DFT results

| formula | symmetry | case | functional | remark | result |
|---|---|---|---|---|---|
| tetragonal As2 Ca1 Rh1 Ru1 | #119 | - | PET-MAD-S 1.6 (machine-learned potential) | - | compression modulus 70 GPa |
| CdInPSe | R3m | - | r2SCAN | - | maximum phonon frequency at Γ (simulation cell) 336.1 cm-1 |
| cubic Ag7 Ni1 | #225 | - | SevenNet-l3i5 (machine-learned potential) | - | E_f 0.10 eV/atom |
| trigonal Cu8 Ni1 Ti3 | #164 | - | PBEsol | - | E_f 0.00 eV/atom |
| CaZrGeO5 | C2/c | - | CHGNet 0.3.0 (machine-learned potential) | - | mean atomic volume 14.0 Å³/atom |
| tetragonal Mg1 Sc1 Y2 | #99 | - | PET-OMat-S (machine-learned potential) | - | E_f 0.00 eV/atom |
| monoclinic ordered InP0.5Sb0.5 | #12 | - | PBEsol | - | mean atomic volume 23.8 Å³/atom |
| monoclinic As1 P1 Pd1 Rb2 | #11 | biaxially strained by +2.4% in the (001) plane, cell otherwise fixed | PBEsol | without LO-TO splitting | highest-frequency Γ mode without LO–TO splitting 397 cm-1 |
| monoclinic As1 B2 Ga2 N2 Sb1 | #8 | - | HSE06 | - | density of states within about 0.4 eV of the Fermi energy 0.045 states/eV per atom; ΔH_mix relative to GaBNSb (P3m1) and GaBNAs (P3m1) 21.41 meV/atom |
| cubic Ag2 Ce1 Ga1 | #225 | - | PBEsol | - | net magnetization 0.15 μB/atom |
| tetragonal Ge1 Rb2 S4 Zn1 | #121 | same cell size and shape as Rb2ZnGeSe4 | LDA | - | calculated smallest direct gap 2.437 eV |
| GaZn5 | P-3m1 | on the lattice of GaAl5 | r2SCAN | - | ρ × λ parallel to the c axis 6.495 10⁻¹⁶ Ω m² |
| orthorhombic Si2 Y2 Zn1 | #71 | - | PBEsol | - | mean atomic volume 19.6 Å³/atom |
| tetragonal Co4 Pt5 | #139 | - | PBEsol | - | transverse wave speed cT in a polycrystalline solid 2.497 km s⁻¹; ΘD (elastic) 351.8 K |
| tetragonal Ru1 Ta2 | #123 | - | LDA | - | mean atomic volume 15.8 Å³/atom |
| orthorhombic Ge6 Ta1 W2 | #21 | - | LDA | doubtful: it includes the strain energy of another functional's geometry | E_f -0.07 eV/atom |